First-principles data

[LDA] GaInAg₂Te₄ (I4̄, tetragonal), substitutional Sn on the Ga site, site fraction 1/4: a-axis length = 6.353 Å, c = 12.35 Å, ⟨dNN⟩ (dopant site, 4-fold coordination) = 2.863 Å, change in average atomic volume = 2.168 %
[r2SCAN+rVV10] NbWS2Te2 (P-6m2), Re substituting for W, 1 in 4: a-axis length = 3.361 Å, c = 13.62 Å, ⟨dNN⟩ (dopant site, 6-fold coordination) = 2.430 Å, change in average atomic volume = 0.966 %
[PBE] Ti2Pt2GeSi (P-4m2), As substituting for Ge, 1 in 4: a-axis length = 4.200 Å, c = 5.953 Å, ⟨dNN⟩ (dopant site, 4-fold coordination) = 2.610 Å, change in average atomic volume = 0.245 %
[r2SCAN] GeSi₇ (P2₁/m, monoclinic): a-axis length = 6.699 Å, lattice parameter b = 3.867 Å, c = 12.81 Å